First-principles data

We ran RPBE//r²SCAN+rVV10 on the reaction BuSH → C4H9S* + H* (by C-H scission; BuSH = butanethiol) on bare Mo(110) (1.12 nm² cell) (remark: not checked against measurements) and found that its E(adsorbed products) − E(separated reactants) is -0.65 eV.

When the reaction MoO2Cl2 → MoO2Cl* + Cl* at a full inhibitor layer of acetylacetone (enol) (bound by Hacac → C5H7O2* + ½ H2; 2.5 per nm²), less one molecule per cell, on Ru (0001), bare (slab cell with a surface area of 1.57 nm²) is calculated with rev-vdW-DF2//r²SCAN+rVV10 (remark: not checked against measurements), the E(adsorbed products) − E(separated reactants) is -2.98 eV.